First-principles data

Formula & Symmetry & Functional & Result \\
\hline
orthorhombic MgNi2O4 & Cmcm, orthorhombic & r2SCAN+U & on-site magnetic moment m_Ni 1.13 Bohr magnetons \\
tetragonal PdPt4Au & P4/mmm, tetragonal & r2SCAN meta-GGA & on-site magnetic moment m_Pd 0.28 Bohr magnetons \\
CrIr5 & Cmmm & r2SCAN meta-GGA & on-site magnetic moment m_Cr 2.27 Bohr magnetons \\
cubic Y12Co6Bi & Im-3, cubic & r2SCAN meta-GGA & on-site magnetic moment m_Y -0.12 Bohr magnetons; on-site magnetic moment m_Co 0.95 Bohr magnetons \\
cubic VCo7 & Fm-3m, cubic & r2SCAN meta-GGA & on-site magnetic moment m_V -1.41 Bohr magnetons \\
monoclinic Ag2CuPuO6 & C2/m, monoclinic & r2SCAN+U & on-site magnetic moment m_Ag -0.12 Bohr magnetons; on-site magnetic moment m_Cu 0.32 Bohr magnetons; on-site magnetic moment m_Pu 1.32 Bohr magnetons \\
triclinic Tl2Co(H2P2O7)2·2H2O & P-1, triclinic & r2SCAN+U & on-site magnetic moment m_Co 2.66 Bohr magnetons \\
cubic BaSrMgTaO6 & F-43m, cubic & r2SCAN meta-GGA & on-site magnetic moment m_O 0.17 Bohr magnetons \\
Cs3SrPu2Cl9 & P-3m1 & r2SCAN+U & on-site magnetic moment m_Pu 5.46 Bohr magnetons \\
Pt2CoAl & I4/mmm & r2SCAN meta-GGA & on-site magnetic moment m_Pt 0.16 Bohr magnetons; on-site magnetic moment m_Co 2.02 Bohr magnetons; on-site magnetic moment m_Al -0.04 Bohr magnetons \\
cubic YPd6O8 & Fm-3m, cubic & r2SCAN meta-GGA & on-site magnetic moment m_Pd 0.07 Bohr magnetons \\
tetragonal BiCu2F8 & I422, tetragonal & r2SCAN meta-GGA & on-site magnetic moment m_Cu 0.44 Bohr magnetons \\